DFT results

Compound, Case, Functional, Remark, Electron potential energy in vacuum outside the positive polar surface minus that outside the negative one [eV]
a free-standing (101) film of 8 cation layers cut from polar orthorhombic (Pca21) HfO2, "polar axis c, with 4 H2O taken up on each face per 36 Å² cell", LDA on r²SCAN+rVV10 geometries, not checked against measurements; it may have no barrier to the lower form; some molecules are loosely bound and turn easily; sensitive to the arrangement of H; only metastable, -2.03